First-principles data

## Ca2Pt2Ga (P-1, no. 2), Al_Ga, site fraction 1/6
HSEsol results
density of states within about 0.4 eV of the Fermi level: 0.273 states/eV per atom

## Hf3NbAl8 (R3m, no. 160), Nb_Al[0] (site 2 of 4), 48-atom host supercell
PBEsol results
density of states within about 0.4 eV of the Fermi level: 0.432 states/eV per atom

## TaIr5Al4 (P4/mmm, no. 123), Nb_Ta, site fraction 1/4
HSE06 results
density of states within about 0.4 eV of the Fermi level: 0.151 states/eV per atom

## LaGa4Al (Cmcm, no. 63)
HSE06 results
density of states within about 0.4 eV of the Fermi level: 0.367 states/eV per atom

## rock-salt NbC (Fm-3m), W substituting for Nb, 1 in 16
r²SCAN+SOC results
density of states within about 0.4 eV of the Fermi level: 0.357 states/eV per atom

## MgPd9Cu2 (P4/mmm, no. 123), V_Pd[0] (site 4 of 4), 48-atom host supercell
HSE06 results
density of states within about 0.4 eV of the Fermi level: 0.620 states/eV per atom

## Y2OsNiSi2Ge2 (Pm, no. 6)
HSE06 results
density of states within about 0.4 eV of the Fermi level: 0.368 states/eV per atom
energy of mixing from Y2OsNiGe4 and Y2OsNiSi4 in the Amm2 structure: 0.888 meV/atom

## Ag5CuSn2 (Fmm2), neutral Ag vacancy (site 2 of 5), 32-atom cell
OFR2 results
density of states within about 0.4 eV of the Fermi level: 0.292 states/eV per atom

## Ba3Au3In6SiGe2 (Fmm2, no. 42)
SOGGA results
density of states within about 0.4 eV of the Fermi level: 0.364 states/eV per atom

## VNi2Al (P4/mmm, no. 123), Al_Ni[0], 32-atom host supercell
HSE06 results
density of states within about 0.4 eV of the Fermi level: 0.608 states/eV per atom

## Zr6CuTe2 (P31m), Cl substituting for Te, 1 in 12
PBEsol results
density of states within about 0.4 eV of the Fermi level: 0.715 states/eV per atom

## τ4-FeAl3Si2 (Pbcn, no. 60), Zn_Si, site fraction 1/8
r2SCAN results
remark: doubtful: the average over energy may be far from the value at the Fermi level itself, and can even change the other way
density of states within about 0.4 eV of the Fermi level: 0.261 states/eV per atom

## Sr2Mg2SiGe (P4mm, no. 99), V_Si[0], 24-atom host supercell
r2SCAN results
density of states within about 0.4 eV of the Fermi level: 0.322 states/eV per atom

## HfWTi2O8 (C2)
r2SCAN results
density of states within about 0.4 eV of the Fermi level: 0.354 states/eV per atom
spin polarisation near the Fermi level: 82.40 %
largest spin moment on one atom: 0.598 μB

## La2AlInO2 (P4mm, no. 99)
PBEsol results
density of states within about 0.4 eV of the Fermi level: 0.449 states/eV per atom
energy of mixing from LaInO and LaAlO in the P4/nmm structure: 2.777 meV/atom

## Sc5SbTe5 (P-1), neutral Te vacancy (site 1 of 3), 33-atom cell
HSE06 results
density of states within about 0.4 eV of the Fermi level: 0.449 states/eV per atom

## La6GeBi2Te3 (C2/m, no. 12), Bi_i[0], 36-atom host supercell
r2SCAN results
density of states within about 0.4 eV of the Fermi level: 0.382 states/eV per atom

## Sr2Zn7Al (C222, no. 21), Na_Sr, site fraction 1/6
HSE03 results
density of states within about 0.4 eV of the Fermi level: 0.420 states/eV per atom

## TaW2MoP4 (P-6m2, no. 187), Cl_P (next to 3 Ta and 3 W), site fraction 1/16
PBEsol results
density of states within about 0.4 eV of the Fermi level: 0.450 states/eV per atom

## ScRuFe2C (P4/mmm), neutral Fe vacancy, 30-atom cell
HSE06 results
density of states within about 0.4 eV of the Fermi level: 0.395 states/eV per atom
spin polarisation near the Fermi level: -24.76 %
net spin moment of the cell: 24.72 μB
largest spin moment on one atom: 2.820 μB

## La3Pd2Ge4 (C2/m, no. 12)
MS2 results
density of states within about 0.4 eV of the Fermi level: 0.577 states/eV per atom

## TaRh2 (P6_3/mmc, no. 194), V_Ta[0], 36-atom host supercell
r2SCAN results
density of states within about 0.4 eV of the Fermi level: 0.550 states/eV per atom

## Cr6N2AsP (I-42m, no. 121)
r2SCAN results
density of states within about 0.4 eV of the Fermi level: 0.715 states/eV per atom
spin polarisation near the Fermi level: -2.94 %
largest spin moment on one atom: 2.224 μB

## LaNb2Al4 (I4/mmm, no. 139), Ta_Nb, site fraction 1/8
PBEsol results
density of states within about 0.4 eV of the Fermi level: 0.699 states/eV per atom